r2SCAN+rVV10 gives a gain peak (mostly the O-H stretch of hydrogen-bonded OH bonded to three Hf) in the infrared difference spectrum (after less before, reacting groups only, field normal to the surface, 20 cm-1 line width) of the step N-H* + HfCl4 → N-HfCl3* + HCl on aminated m-HfO2(001) (bridging NH2: 3.8 nm⁻², bridging OH: 3.8 nm⁻²) (lateral cell size 1.1 nm²) (remark: such values missed their lab check in r2SCAN+rVV10; the product may have lower forms) a harmonic vibrational wavenumber ν̃ of 3531 cm⁻¹.